Computed values

One impact of a neutral 25 eV Ar atom on Cl-exchanged β-Si3N4(0001) (6.0 NH2 and 6.0 NH per nm², 6.0 NH2→Cl exchanges per nm²) (incident along the normal, aimed at a point 0.1 Å from the highest Si atom, on a line that passes 1.00 Å from Cl 1.7 Å above the top and 0.10 Å from Si 0.1 Å below the top, slab at 0 K, depths below the host's highest atom, negative above it) was studied in r2SCAN molecular dynamics (remark: one trajectory, not a mean), where its gain in potential energy (at 255 fs) equals 7.53 eV and its gain in potential energy (at 416.4 fs) equals 4.53 eV.